Simulation summary

We ran r2SCAN with semicore states on an O atom (bonded to 1 In, 1 Ga and 2 Zn at 1.91 to 2.09 Å) in low-density amorphous InGaZnO4 (5.53 g/cm³) (defect-free quenched configuration #4) (remark: such values missed their lab check; a learned potential made the glass) and found that its ¹⁷O C_Q is 2.37 MHz.